Simulation summary

| Compound | Space group | Case | Theory | Remark | Result |
|---|---|---|---|---|---|
| gaseous VH2 | - | name: vanadium dihydride | binary-encounter-Bethe (BEB) theory on Hartree-Fock orbitals with an ωB97M-V threshold | not checked against measurements; its ionization threshold is unsure; Hartree-Fock's electronic state may differ from DFT's | total electron-impact ionization cross section Q_ion(70 eV) 5.66 Å²; total electron-impact ionization cross section Q_ion(100 eV) 5.30 Å²; total electron-impact ionization cross section Q_ion(200 eV) 4.11 Å²; total electron-impact ionization cross section Q_ion(500 eV) 2.43 Å²; total electron-impact ionization cross section Q_ion(1000 eV) 1.48 Å² |
| reaction Sc(acac)* → Sc(CH3C(O)CHC(CH2)O)* + H* on Sc/Si-terminated ScSi(010) (axes c < a < b) | - | acac: acetylacetonate | RPBE//rev-vdW-DF2 | the program warned about an electronic state; the barrier may be too low, as DFT didn't follow the whole path | forward activation barrier from the adsorbed reactant 0.98 eV |
| gas-phase dissociative ionization e⁻ + SiMeF3 → SiF3 + CH3⁺ + 2 e⁻ | - | - | ωB97M-V//ωB97X-D3(BJ) | not checked against measurements | thermochemical threshold Eth(0 K) 14.17 eV |
| neutral Fe atom interacting with a neutral Ga atom in vacuum | - | head-on impact, CM-frame energies, lowest electronic state obtained | scalar-relativistic MP2 | not checked against measurements | r_min at 1 eV 1.913 angstrom; r_min at 100 eV 0.983 angstrom; r_min at 300 eV 0.760 angstrom |
| Cl atom loss from gas-phase TaCl3⁻ to give TaCl2⁻ | - | - | ωB97M-V//ωB97X-D3(BJ) | not checked against measurements; a ground state's spin is unsure | 0 K dissociation energy 4.53 eV |
| zinc telluride (ZnTe) | - | N_i defect, chemical potentials referenced to the elemental phases | rev-vdW-DF2 with HSE06 band edges | a lower state may be missing; not checked against measurements | midgap formation energy 3.13 eV; q minimizing the formation energy E_f(q) at EF = Eg/2 above the VBM -1 e |
| amorphous InGaZnO_x (In/Ga/Zn molar ratio 2/1/1) | - | O atom (bonded to 3 In and 1 Zn; 2.77 Å from the defect) at interstitial H (charge +1; as a hydroxyl; nearest metals In at 2.6 Å, In at 2.8 Å, In at 2.8 Å, In at 3.0 Å and Ga at 3.1 Å) | HSE06 on r²SCAN geometries | such values missed their lab check; a learned potential made the glass | ¹⁷O C_Q 4.04 MHz |
| [PtCl(OH)4(H2O)]⁻(aq) | - | octahedral structure, 2S + 1 = 1 | ωB97M-V/SMD//B3LYP-D4 with no outer waters | - | intrinsic atomic orbital (IAO) charge of the Pt atom 1.64 e; partial charge of the coordinated chlorine atom in the intrinsic atomic orbital basis -0.59 e; IAO fragment charge of coordinated H2O 0.19 e; IAO group charge averaged over the hydroxide ligands -0.56 e; q_IAO(most positive H) 0.442 e |
| Al(C2H5)/Al3Ti(110) (Al-terminated) | - | - | rev-vdW-DF2 | this method missed its lab check | formation energy relative to Al(s), CH4(g) and H2(g) 0.74 eV |
| germanium-doped wurtzite Al0.67Sc0.33N (6.25% of the cation sites) with 2.08% compensating cation vacancies | - | zero pressure, one Al28Sc16Ge3N48 SQS, single-domain state | r²SCAN | not checked against measurements | piezoelectric tensor component e33 2.44 C/m2; piezoelectric tensor component e31 -0.53 C/m2; piezoelectric tensor component e15 -0.23 C/m2; thin-film piezoelectric stress constant e31,f (clamped) -1.96 C/m2 |
| aluminium (Al) | Fm-3m | A-type step on the (111) surface, unreconstructed, monatomic step, from vicinal (112), terrace width 6.6 Å | GGA-PBEsol | such dipoles came out smaller than the few measured ones | step dipole per period along the edge (positive values lower the work function) -0.052 D |
| tungsten monocarbide (WC) | P-6m2 | structure type WC, tensile axis ∥ [10-10], other σij = 0 | r²SCAN | - | σ_true (tension, ε = 1%) 6.36 GPa; σ_true (tension, ε = 2.5%) 15.6 GPa; σ_true (tension, ε = 5%) 29.4 GPa; σ_true (tension, ε = 7.5%) 41.9 GPa; σ_true (tension, ε = 10%) 52.7 GPa; σ_true (tension, ε = 12.5%) 61.5 GPa |
| bixbyite diindium trioxide | - | Sc_In defect, In site, CN = 6 (O), d_avg = 2.19 Å, M = 1 μB (q = +1), 0 μB (q = 0) | HISS + one-dimensional multiphonon theory with HSE06 coupling | the host also self-traps holes; from an extrapolated curve; such values missed their lab check badly, and real capture can be far faster | σp(T = 300 K) for direct multiphonon capture of a hole at a defect of charge 0 1.1e-15 cm² |
| a free-standing (001) film of 6 cation layers cut from brookite (Pbca) TiO2 | - | indexed on a 9.2 × 5.4 × 5.1 Å cell, with 3 H2O taken up on each face per 50 Å² cell | PBEsol on r²SCAN+rVV10 geometries | not checked against measurements; sensitive to the arrangement of H | absolute vacuum-level difference between the two surfaces 0.00 eV |
| a vacancy of S beside a vacancy of S across the layer in free-standing monolayer SnS (puckered) | - | - | rev-vdW-DF2 | an unsure charge correction; such values missed their lab check | ε(1+/2+) − Ev 0.31 eV; Ec − ε(1+/2+) 1.20 eV; vacuum-referenced (+2/+1) charge transition level -4.49 eV; ε(2-/1-) − Ev 1.36 eV; Ec − ε(2-/1-) 0.15 eV; vacuum-referenced (-1/-2) charge transition level -3.43 eV |
| isolated Ru adatom at the A step of stepped Ru(0001), the step having a square microfacet and Zn in every third edge site | - | - | GGA-PBEsol | the adatom is metastable, as it's lower once it enters or rearranges the surface; the added element's arrangement is assumed | d(Ru)_min at the bottom of the step 2.45 angstrom; QTAIM charge at the foot of the step -0.04 e; Hirshfeld local magnetic moment magnitude at the bottom of the step 0.00 Bohr magnetons |